Calculated properties

With DFT (r2SCAN), we obtain for a sheet of Pd5SnSe2 [I4/mmm] (1 layer) a work function of 5.0 eV.
With BLYP, we obtain for the (1 0 0) monoclinic HgZrS2 surface [C2/c, No. 15] (film 12.4 angstroms in thickness) a work function of 4.4 eV.
Calculations on the (1 0 0) tetragonal Sc4CNO2 surface [I4/mmm, No. 139] (film 9.0 angstroms in thickness) with HISS yield a work function of 1.9 eV.
Calculations on the (1 0 0) orthorhombic PtRh2V surface [Ama2, No. 40] (film 4.3 angstroms in thickness) with r2SCAN+SOC yield a work function of 5.1 eV.
Calculations on the (0001) surface of BaMo3Se3 [P63/m] (11.2 Å film) with DFT (r2SCAN) yield a work function of 3.1 eV.
Calculations on the (001) surface of IrAg2Zn8 [Immm] (17.0 Å film) with DFT (r2SCAN) yield a work function of 4.0 eV.
Calculations on the (110) surface of VMoRu [P4/nmm] (8.5 Å film) with hybrid DFT (HSE06) yield a work function of 4.6 eV.
With HISS, we obtain for the (1 1 0) orthorhombic Ni3Rb2S4 surface [Fmmm, No. 69] (film 10.0 angstroms in thickness) (remark: doubtful: a missing or small moment may come from starting with too little spin, or none) a work function of 4.1 eV.